Computed values

1. SnGa3Pt4Sr2 (space group No. 115), substitutional germanium impurity at the tin site (Ge(Sn)), substituted fraction x = 1/4: DFT-LDA (remark: doubtful: it includes the strain energy of another functional's geometry) substitutional energy -0.18 eV
2. Pd3Al (space group P4/mbm), Zn substituting for Pd (site 1 of 3), 1 in 24: GGA-PBEsol substitutional energy -0.54 eV
3. Nb2TiPtS8 (space group No. 156), substitutional hafnium impurity at the niobium site (Hf(Nb)) (site 2 of 2), substituted fraction x = 1/8: PET-MAD-S 1.6 (machine-learned potential) (remark: doubtful: it includes the strain energy of another functional's geometry) substitutional energy -1.63 eV
4. Ni4CuIn (space group F-43m), Ag substituting for Ni, 1 in 16: MACE-MPA-0 (machine-learned potential) (remark: not the ground state) substitutional energy 0.97 eV
5. In5CaO8 (space group No. 216), substitutional lead impurity at the indium site (Pb(In)) (4-fold site), substituted fraction x = 1/20: optB88-vdW (remark: doubtful: it includes the strain energy of another functional's geometry) substitutional energy -0.05 eV
6. CuSr2Ba (space group No. 160), substitutional calcium impurity at the strontium site (Ca(Sr)) (site 2 of 2), substituted fraction x = 1/14: DFT-LDA (remark: doubtful: it includes the strain energy of another functional's geometry) substitutional energy -0.02 eV
7. ZnGaInO4 (space group No. 160), substitutional niobium impurity at the zinc site (Nb(Zn)), substituted fraction x = 1/4: r2SCAN+rVV10 substitutional energy 0.87 eV
8. Cu7Ag (space group No. 10), substitutional gold impurity at the copper site (Au(Cu)) (site 5 of 5), substituted fraction x = 1/28: PET-OMat-S (machine-learned potential) substitutional energy -0.17 eV
9. Ag5Pb2O6 (space group P-31m), Cd substituting for Ag (3-fold site), 1 in 10: GGA-PBEsol substitutional energy -1.04 eV
10. Sn3Pb4S4Se3 (space group No. 8), substitutional arsenic impurity at the sulfur site (As(S)) (site 3 of 4), substituted fraction x = 1/12: DFT-LDA (remark: doubtful: it includes the strain energy of another functional's geometry) substitutional energy 1.48 eV
11. Zn2Ru2YC (space group No. 123), substitutional chlorine impurity at the carbon site (Cl(C)), substituted fraction x = 1/4: vdW-DF3-opt1 (remark: doubtful: it includes the strain energy of another functional's geometry) substitutional energy 0.67 eV
12. Mg3BN3 (space group No. 123), substitutional carbon impurity at the boron site (C(B)), substituted fraction x = 1/8: OFR2 (remark: doubtful: it includes the strain energy of another functional's geometry) substitutional energy 3.15 eV
13. AlGaB2As4 (space group No. 38), substitutional indium impurity at the aluminum site (In(Al)), substituted fraction x = 1/4: PET-OMat-S (machine-learned potential) substitutional energy 1.08 eV
14. epsilon-Ti2N (space group P42/mnm), C substituting for N, 1 in 8: GGA-PBEsol substitutional energy 2.23 eV
15. MgH4O2I2 (space group No. 12), substitutional selenium impurity at the iodine site (Se(I)), substituted fraction x = 1/6: r²SCAN substitutional energy 2.08 eV
16. GeS2 (space group No. 137), substitutional magnesium impurity at the germanium site (Mg(Ge)), substituted fraction x = 1/8: SevenNet-0+D3(BJ) (machine-learned potential) substitutional energy 0.46 eV